With r²SCAN, we obtain for Ni6FeSb (Cmmm) a volume of 11.8 Å³ per atom.